Computed values

Within HSE06, Gd on Si's site in diamond cubic Si (Fd-3m) (charge +1, Gd relaxed off the site) (remark: from a small supercell, whose images affect the defect strongly) is found to have a d(Gd–Si) for the 2 closest Si neighboring Gd or its starting site of 2.68 Å, a spring constant for stretching between gadolinium and each of the 2 closest silicon atoms adjacent to it or to its initial position of 6.6 eV/Å², a Gd–Si distance (3rd to 4th nearest Si among the neighbors of Gd and of its initial site) of 2.87 Å and a radial force constant for the 3rd to 4th shortest Gd–Si contacts (counting Si atoms neighbouring Gd or its unrelaxed site) of 4.8 eV/Å².